DFT results

orthorhombic In3AlSbAs3 (Amm2) by MS-PBEl → mixing enthalpy with respect to Amm2 In3AlSb4 and Amm2 In3AlAs4 10.73 meV/atom